Simulation summary

According to DFT-r2SCAN, In₆Al₂Sb₅PAs₂ (Imm2) has an energy of mixing from In3AlP3As and In3AlSb3As in the Amm2 structure of 21.52 meV/atom.